Calculated properties

With HSE06+rVV10 on r2SCAN+rVV10 geometries, we obtain for one Mn atom on a free-standing graphene membrane from which one C atom has been removed (remark: the same calculation in r2SCAN+rVV10 missed its lab check) an E_bind at the most favourable binding site, free-atom reference, positive when bound of 5.12 eV, a saddle-point energy for passing through, measured from the free-atom limit of -2.29 eV, a ΔE_min (ref. adatom on pristine sheet) of -5.09 eV and an energy change from an adatom on the pristine sheet to the transition state for crossing the sheet of -2.26 eV.
Calculations on the gas-phase reaction Cu(hfac)2 → Cu(hfac) + hfac (hfac: hexafluoroacetylacetonate) with rev-vdW-DF2//PBE0-D3(BJ) (remark: not checked against measurements) yield a molar reaction enthalpy at 298 K of 306.6 kJ mol⁻¹.
Calculations on the aqueous cleavage of the Sn-N bond of Sn(OH)3-NHSn(OH)3 (a cluster model of the oxidised surface of a nitride of Sn) by OH⁻ (3 further explicit waters, etchant at 1 mol/L, hydrolysis) with PBE0-D3(BJ)/SMD//B3LYP-D4 (remark: this method missed its lab check; the metal has fewer neighbors than in many solids, so may react far more easily than its film; the metal may hold too few waters; ωB97M-V's barriers on metals are below measured ones; forms with a further bridge, which can be much lower, were left out) yield an effective activation Gibbs energy at 25 °C (maximum rise above the lowest preceding minimum, reactants included) of 50.6 kJ mol⁻¹ and a log10 k (Eyring, per bond, k in s⁻¹, 25 °C, 1 M etchant) of 3.9.
Calculations on O on the N site in beta-trisilicon tetranitride (global-minimum configuration found for each charge state) with hybrid DFT (HSE06) (remark: not checked against measurements) yield a relaxation volume ΔV_rel of the +1 charge state, Fermi energy at the valence band edge of -1.2 Å3, a relaxation volume in charge state +1 with the Fermi level at the conduction band minimum of 1.1 Å3, a linear strain dependence of the formation energy under in-plane biaxial tension on (001), defect charge +1, Fermi level pinned at the valence band edge of 31 meV/% and a strain coefficient of the formation energy for uniaxial stress along [100], tension positive, charge state q = +1, EF = VBM of 9 meV/%.
With RPBE//rev-vdW-DF2, we obtain for SiHF(a) → SiH(a) + F(a) on the Si-terminated (10-12) face of NbSi2 (remark: the surface itself rearranges) an activation energy from the adsorbed reactant of 0.72 eV.
With rev-vdW-DF2, we obtain for the reaction Ru(CH3C(O)CC(CH3)O)* → Ru* + CH3C(O)CC(CH3)O* on Ru/Si-terminated CsCl-type RuSi(110) (remark: this method missed its lab check; the saddle has no imaginary mode on a rigid slab) an activation energy from the adsorbed reactant of 0.65 eV.
Calculations on Si on the N site in theta-tantalum(III) nitride [No. 187] with DFT (r2SCAN) (remark: a doubtful electronic state; not checked against measurements) yield a lowest principal elastic dipole moment (positive sign: defect expands the lattice) of 27.0 eV, a median of the three elastic dipole tensor eigenvalues (positive when the crystal tends to expand) of 27.0 eV and a maximum eigenvalue of the elastic dipole tensor Pij (positive = expansive) of 28.0 eV.
With r2SCAN with HSE06 band edges, we obtain for P on the F site in trigonal yttrium oxide fluoride (remark: such peaks were too low in GaN) a PL peak position for radiative hole capture by the 0 charge state of 2.25 eV.
Calculations on MoCl5 adsorbed on a full inhibitor layer of trimethoxy(propyl)silane (bound by Si(nPr)(OMe)3 + H* → SiC5H13O2* + CH4O; 2.0 per nm²) on amorphous TiO2 film surface with an areal OH density of 4.1/nm² (in-plane cell area 1.46 nm², pressure of the gas 10 Pa) with transition-state theory on rev-vdW-DF2//r2SCAN+rVV10 (remark: not checked against measurements; one patch of a glass that a learned potential made; with estimated vibrations) yield a log10(equilibrium coverage) of the molecularly adsorbed species at 400 °C, as a fraction of sites and with reactions neglected of -8.4.
With PBEsol + Landauer transport, we obtain for interstitially dissolved oxygen at the asymmetric 70° boundary between (10 -6 -4 1) and (8 -6 -2 -9) facing planes in hcp ruthenium (site at rank 1 of 137 in descending stability according to a machine-learned interatomic potential, solute atoms per area 0.99 nm⁻²) (remark: the same calculation in r2SCAN missed its lab check on pure metals' clean boundaries) an additional specific resistance due to the solute of 0.018 fΩ m², a specific resistance of 0.781 fΩ m², an average electron reflection coefficient, incident from the (10 -6 -4 1) grain of 52.2 %, an average electron reflection coefficient, incident from the (8 -6 -2 -9) grain of 58.0 % and a Landauer conductance per unit area of 0.7056 ×10¹⁵ S/m².
With PBE0-D3(BJ)/SMD//B3LYP-D4, we obtain for the F⁻-assisted hydrolysis of the Si–Si bond in the silicon cluster model Si(OH)3-SiH3 in aqueous solution (with 3 extra explicit water molecules and 1 M etchant, via an associative route) (remark: this method missed its lab check) an effective activation Gibbs energy at 25 °C (maximum rise above the lowest preceding minimum, reactants included) of 71.7 kJ mol⁻¹ and a log10 k (Eyring, per bond, k in s⁻¹, 25 °C, 1 M etchant) of 0.2.
Calculations on a Hf atom (bonded to 4 Cl, and to F of the surface) of intact adsorbed HfCl4 on F-terminated α-cristobalite SiO2(101) (4.9 F/nm²) (surface coverage 0.61 nm⁻²) with PBEsol ΔSCF on r2SCAN+rVV10 geometries (remark: its lab check passed, but had no case like this; its calibration, in a metal, may not carry over; less sure for a transition metal in a compound) yield a Hf 4f7/2 core ionization energy (relative to the vacuum level of the surface with no adsorbate, calibrated using one experimental peak) of 23.24 eV.
With optB88-vdW//rev-vdW-DF2, we obtain for the reaction IrO* → Ir* + O* on Ir(211) (remark: this method puts whole depositions too far uphill) a surface reaction energy ΔE, each adsorbate in its own cell of 0.08 eV.
With LAK ΔSCF on r2SCAN geometries, we obtain for an O atom (bonded to 2 Al at 1.83 to 1.91 Å and 1 Y at 2.26 Å; bonded to the added Y; 4.2 Å into the amorphous Al2O3 from the electrode's outer plane) at Y on Al's site (3.6 Å into the amorphous Al2O3 from the electrode's outer plane) in a stack of TiN(001)/a-Al2O3/TiN(001) MIM structure with 5.2 added oxygen atoms per nm² (remark: atoms' shifts narrowly missed their lab check; one small model of the interface; the stack has a lower, rebuilt form; includes a wider rearrangement of the stack; atoms move off their sites) a ΔBE (O 1s, same atom, with defect minus without) of -0.11 eV.
Calculations on substitutional Cl at the O site in a-InGaZnO with In:Ga:Zn = 10:1:1 (O site, original bond lengths 1.84 Å (Ga), 2.04 Å (In), 2.14 Å (In)) with HISS (remark: a learned potential made the glass; not checked against measurements; one site in one model; includes a lasting rearrangement of the glass) yield an energy change on filling the oxygen vacancy from ½Cl2 (charge 0 before and +1 after, Fermi level at the conduction band edge, negative if favourable) of -1.44 eV and an energy change on filling the oxygen vacancy from ½Cl2 (charge +2 before and +1 after, Fermi level at the conduction band edge, negative if favourable) of -2.02 eV.
Calculations on the aqueous equilibrium [Ce(H2O)8]³⁺ + HPO4²⁻ ⇌ [Ce(HPO4)(H2O)8]⁺ (ligand, in any protonation state: phosphate) with LC-ωPBE-D3(BJ)/SMD//B3LYP-D4 with no outer waters (remark: the same calculation in ωB97M-V/SMD missed its lab check; the method's mean absolute error on like measurements is 8.8 log units) yield a common logarithm of the equilibrium binding constant at 25 °C of 12.9.
With scalar-relativistic MP2, we obtain for a two-atom system of uncharged Be and Re in free space (pair energy minus the sum of the isolated-atom energies, lowest state found) (remark: not checked against measurements; lacks spin-orbit coupling, which matters here) an interaction energy at a separation of 1.3 Å of 9.495 eV, an interaction energy at a separation of 1.4 Å of 6.071 eV, an interaction energy at a separation of 1.5 Å of 3.842 eV, an interaction energy at a separation of 1.6 Å of 2.437 eV, an interaction energy at a separation of 1.8 Å of 0.887 eV and an interaction energy at a separation of 2 Å of -0.012 eV.
Calculations on an O vacancy with 2 La occupying the place of 2 neighboring Hf in the interfacial region of amorphous HfO2 on amorphous In2O3 (distance from interface 1 into the amorphous HfO2: 5.4 Å) with hybrid DFT (HSE06) (remark: one site in one model) yield a total spin magnetization in charge state +2 of 0.00 μ_B.
Calculations on F on the O site in monoclinic hafnium(IV) oxide [No. 14] (threefold-coordinated O site, -1 charge state, free-carrier scattering neglected, directionally averaged) with r2SCAN + T-matrix and Boltzmann transport (remark: this method missed its lab check on dopants that give free carriers; the defect's scattering is probably a little low; the change in the bonds probably reaches beyond the atoms calculated; the host's anharmonic force constants fit less well than usual; sensitive to a small gap between the defect's levels) yield a lattice thermal conductivity at 300 K for a defect concentration of 1 × 10¹⁷ cm⁻³ of 13.0 W/mK, a κL at 300 K with 1 × 10¹⁸ defects/cm³ of 13.0 W/mK, a lattice thermal conductivity at 300 K for a defect concentration of 1 × 10¹⁹ cm⁻³ of 12.8 W/mK, a phonon thermal conductivity at 300 K and a defect density of 1 × 10²⁰ cm⁻³ of 11.2 W/mK and a lattice thermal conductivity κL (300 K, 1e21 defects/cm³) of 6.66 W/mK.
Calculations on randomly distributed Os vacancies in osmium monosilicide [No. 221] (concentration 12% on the osmium sublattice, 6.1 per 100 sites overall) with r2SCAN on PBEsol geometries yield a DOS at EF of 0.19 states/(eV atom).
Calculations on aqueous [Zn(C2H4NO2)(OH)(H2O)3] (octahedral, singlet, ligand bound by 1 amine N and 1 carboxyl O; ligand, in any protonation state: glycinate) with B3LYP-D4/C-PCM with 12 explicit outer waters yield a dav(Zn–O_carboxyl) of 2.140 angstrom, a mean zinc–amine nitrogen bond length of 2.144 angstrom, a Zn–O(H) bond length (avg.) of 2.009 angstrom, an average Zn–O distance to the coordinated water molecules of 2.225 angstrom, a number of hydrogen bonds donated to outer-sphere water molecules of 8 and a number of hydrogen bonds accepted from outer-sphere water molecules of 7.
With transition-state theory with Eckart tunneling on ωB97M-V//ωB97X-D3(BJ), we obtain for the gas-phase ligand exchange Ru(EtCp)(dmpd) + AlH3 → RuH(EtCp) + AlH2(dmpd) (dmpd: 2,4-dimethylpentadienyl) (remark: not checked against measurements; in ωB97M-V at 300 °C it's limited by the products' separation, so only an upper bound; one step's saddle wasn't found in DFT) a log10 of the bimolecular rate constant in cm³/(molecule·s) at 100 °C (high-pressure limit) of -37.1, a log10 of the bimolecular rate constant in cm³/(molecule·s) at 200 °C (high-pressure limit) of -30.4, a log10 of the bimolecular rate constant in cm³/(molecule·s) at 300 °C (high-pressure limit) of -26.1 and a log10 of the bimolecular rate constant in cm³/(molecule·s) at 400 °C (high-pressure limit) of -23.0.
Calculations on Al(CH3)3Cl/Mo(321) with rev-vdW-DF2 (remark: some starts fell apart, so it may be short-lived) yield a minimum bond length from adsorbed-species aluminum to surface molybdenum of 2.67 angstrom, a minimum bond length from adsorbed-species carbon to surface molybdenum of 2.36 angstrom, a minimum bond length from adsorbed-species chlorine to surface molybdenum of 2.60 angstrom, a max. Al-C bond length (adsorbate) of 2.52 angstrom and a length of the Al–Cl bond in the adsorbed state of 2.42 angstrom.
With r2SCAN+rVV10//PBE0-D3(BJ), we obtain for the gas-phase reaction AlH2Br → AlBr + H2 (remark: not checked against measurements) a molar reaction enthalpy at 298 K of 79.3 kJ mol⁻¹.
Calculations on the gas-phase dissociative ionization e⁻ + SnCl3(OEt) → SnCl2(OEt) + Cl⁺ + 2 e⁻ with ωB97M-V//ωB97X-D3(BJ) (remark: not checked against measurements) yield a thermodynamic threshold energy at 0 K of 16.59 eV.
Calculations on the coincidence interface of Mo(001) with TiN(001) (matched at 8:9 surface cells, rotated by 45°, TiN strained by -0.7% and -0.7%) with r2SCAN+rVV10 (remark: the same calculation in r2SCAN missed its lab check; an idealized interface; a lower structure may exist) yield a work of adhesion (W_adh) of 2.85 J m-2 and a work of separation for cleavage at the interface, each surface retaining its interfacial atoms of 2.99 J m-2.
Calculations on wurtzite Al0.75Sc0.25N with substitutional Mg on 6.25% of cations, charge-compensated by N vacancies on 2.08% of the N sublattice (stress-free, single Al33Sc12Mg3N47 special quasirandom structure, lowest-barrier path found without constraints for polarization reversal in 48 formula units) with DFT-PBEsol (remark: not checked against measurements) yield a polarization reversal barrier of 60.1 meV per formula unit.
With RPBE on rescaled rev-vdW-DF2 geometries, we obtain for the MnP-type RhSi(011) slab in which one Rh atom 0.5 Å below the Si-terminated surface is replaced by O (O relaxes to an off-site position, axes chosen so that b < a < c) (remark: the same calculation in rev-vdW-DF2 missed its lab check on pure metals) an E_f(O_Rh) referenced to H2O(g) − H2(g) and solid Rh of 1.70 eV and a ΔE_seg (this site minus the equivalent site at 3.3 Å depth) of -1.24 eV.
With hybrid DFT (HSE06), we obtain for interstitial Ta in monoclinic ZrO2 [P21/c] (remark: a lower state may be missing; spin-orbit coupling matters here, and is left out; less sure for a partly filled d or f shell; the host's gap may be too narrow; this method missed its lab check) an E(2+/+) - E_VBM of 4.08 eV and an E_CBM - E(2+/+) of 1.18 eV.
With rev-vdW-DF2//r2SCAN+rVV10, we obtain for the reaction O-H* + Hf(OiPr)4 → O-Hf(OiPr)3* + iPrOH (Hf(OiPr)4 = tetraisopropoxohafnium) on amorphous Al2O3 film surface with an areal OH density of 7.2/nm² (simulation cell cross-section 2.22 nm²) (remark: not checked against measurements; one patch of a glass that a learned potential made; the slab has a lower form) a final-state energy with products adsorbed, relative to reactants at infinite separation of -2.41 eV, an E(separated products) − E(separated reactants) of -1.74 eV and a ΔE_des (gaseous product) of 0.67 eV.
Calculations on Zr_Al at the (110) APB in ruthenium monoaluminide [No. 221] (R = 1/2[1-11], after in-plane sliding away from the ideal structure) with DFT (r2SCAN) (remark: not checked against measurements) yield an E_seg at the site nearest the fault plane, negative for binding of -0.149 eV.
Calculations on tetrakis(dimethylamido)molybdenum adsorbed on a full inhibitor layer of acetylacetone (enol) (bound by Hacac → C5H7O2* + ½ H2; 2.7 per nm²), less one molecule per cell, on clean tungsten (110) surface (simulation cell cross-section 1.48 nm²) with r2SCAN+rVV10 (remark: not checked against measurements; it binds more strongly between the inhibitors) yield a molecular adsorption energy (negative if bound) of -1.14 eV.